Simulation summary

We ran r2SCAN meta-GGA on a Zn atom (bonded to 4 O; 3.16 Å from the defect) at an O vacancy holding one H (charge -1; as H on metal; the missing O was bonded to 1 In, 1 Ga and 1 Zn; nearest metals Ga at 1.8 Å, Zn at 2.1 Å, In at 2.3 Å, Zn at 2.9 Å and Zn at 3.2 Å) in a-InGaZnO4 at a low density of 5.24 g/cm³ (remark: not checked against measurements; a learned potential made the glass; it may ionize in a larger cell; metals trap two of the electrons, and in HSE06 such forms are almost never as stable as charge +1; without the cell's charged background, about 0.2 eV higher per unit of positive charge; with the core hole its sign may differ) and found that its initial-state Zn 1s binding-energy shift (relative to its element's mean in the defect-free film) is -0.05 eV and its initial-state Zn 1s binding-energy shift (relative to the same atom without the defect) is 0.11 eV.